Relaxed structures from a DFT study of the reaction Si3H8* → SiH3SiHSiH3* + H* on Si-terminated tetragonal MoSi2(112) precovered with 5.6 I per nm²

They can include metastable forms and reference structures, such as a clean host or a free molecule. Learned potentials proposed many of the starting structures, and made any amorphous part.

A slab (I7Mo24Si60), relaxed in rev-vdW-DF2 with the first 48 atoms held:
91
Lattice="12.8556 0 0 -3.222 9.6417 0 0 0 27.5" pbc="T T F"
Si 3.178 3.18 6
Si 9.606 3.18 6
Si -0.039 6.394 6
Si 6.389 6.394 6
Si 3.172 9.608 6
Si 9.6 9.608 6
Si 5.609 2.397 6.673
Si 12.036 2.397 6.673
Si 2.392 5.611 6.673
Si 8.82 5.611 6.673
Si -0.825 8.825 6.673
Si 5.603 8.825 6.673
Mo 1.581 1.583 7.321
Mo 8.009 1.583 7.321
Mo 4.793 4.797 7.321
Mo 11.22 4.797 7.321
Mo 1.576 8.011 7.321
Mo 8.004 8.011 7.321
Si 3.982 0.769 7.968
Si 10.41 0.769 7.968
Si 0.765 3.983 7.968
Si 7.193 3.983 7.968
Si 3.977 7.197 7.968
Si 10.404 7.197 7.968
Si 3.196 3.199 8.641
Si 9.624 3.199 8.641
Si -0.02 6.413 8.641
Si 6.407 6.413 8.641
Si 3.191 9.627 8.641
Si 9.619 9.627 8.641
Mo 5.597 2.385 9.289
Mo 12.024 2.385 9.289
Mo 2.38 5.599 9.289
Mo 8.808 5.599 9.289
Mo -0.836 8.813 9.289
Mo 5.591 8.813 9.289
Si 1.57 1.571 9.937
Si 7.997 1.571 9.937
Si 4.781 4.785 9.937
Si 11.209 4.785 9.937
Si 1.564 7.999 9.937
Si 7.992 7.999 9.937
Si 4 0.787 10.609
Si 10.428 0.787 10.609
Si 0.784 4.001 10.609
Si 7.212 4.001 10.609
Si 3.995 7.215 10.609
Si 10.423 7.215 10.609
Mo 3.184 9.619 11.236
Mo 9.618 9.632 11.247
Mo 3.19 3.199 11.276
Mo 9.605 3.201 11.27
Mo -0.001 6.398 11.289
Mo 6.404 6.381 11.251
Si 5.556 2.413 11.859
Si 12.049 2.408 11.862
Si 2.375 5.625 11.919
Si 8.817 5.606 11.865
Si -0.819 8.824 11.864
Si 5.577 8.839 11.882
Si 8.107 1.534 12.635
Si 4.88 4.769 12.595
Si 1.564 1.58 12.671
Si 7.992 7.998 12.731
Si 1.647 8.05 12.658
Si 11.232 4.788 12.77
Mo 3.986 0.773 13.149
Mo 10.463 0.79 13.122
Mo 10.404 7.231 13.101
Mo 0.8 3.969 13.217
Mo 4.061 7.232 13.164
Mo 7.251 4.037 13.254
Si 6.439 6.368 13.812
Si -0.153 6.674 13.801
Si 9.578 9.565 13.829
Si 3.129 2.976 13.945
Si 9.662 3.126 13.856
Si 6.174 1.729 14.064
Si 3.062 5.288 14.298
Si -0.733 2.297 14.471
Si 9.155 5.515 14.461
Si 6.004 8.657 14.484
Si -0.971 9.068 14.503
Si 2.93 9.073 14.503
I 0.736 5.289 15.862
I 6.455 3.392 16.009
I 6.385 8.373 16.945
I 11.916 2.185 16.975
I 9.385 5.536 16.954
I 2.522 8.896 16.968
I -1.29 9.006 16.984
